Calculated properties

formula, symmetry, system, theory, remark, E_surf [J/m^2]
LiAlSe2, No. 122, (102)-oriented surface, r2SCAN+rVV10, -, 0.69
Mg2Zn7, No. 166, (11-23)-oriented surface, r²SCAN, perhaps lowered by a distortion, 0.93
Ba2Cd, No. 139, (107)-oriented surface, r2SCAN+rVV10, -, 0.46
K2CuCl5, No. 62, (010)-oriented surface, r2SCAN+rVV10, -, 0.25
Rh2O3, No. 60, (100)-oriented surface, r²SCAN, -, 1.57
Hf2ZrSi2, No. 127, (310)-oriented surface, r²SCAN, -, 2.23
YSe2, No. 71, (011)-oriented surface, r2SCAN+rVV10, -, 0.45
Ba2PbO3, P21/c, (11-1) surface, r²SCAN, -, 0.42
Hf6CoAl2, P-62m, "(10-10) surface, no spin", r²SCAN, -, 2.00
Sc5Cu2, No. 15, (31-1)-oriented surface, r²SCAN, perhaps lowered by a distortion, 1.39
BaAu2As4, Fddd, (117) surface, r²SCAN, -, 0.48
ZrCr5P3, No. 11, (100)-oriented surface, r²SCAN, -, 1.65
CuGaTeS, Cc, (20-1) surface, r²SCAN, -, 0.41
orthorhombic SrHfO3, No. 62, (121)-oriented surface, r2SCAN+rVV10, -, 1.63
CdIn2SeS3, No. 44, (001)-oriented surface, r²SCAN, -, 0.47
Ta2N3, No. 11, (201)-oriented surface, r²SCAN, -, 2.11